Crystal & Symmetry & Functional & Shear modulus [GPa] & Young's modulus [GPa] \\
\hline
LuScP$_{2}$ & P4/mmm & DFT-r2SCAN & 71 & 171 \\
CaLu$_{2}$O$_{4}$ & Fd-3m & DFT-r2SCAN & 52 & 137 \\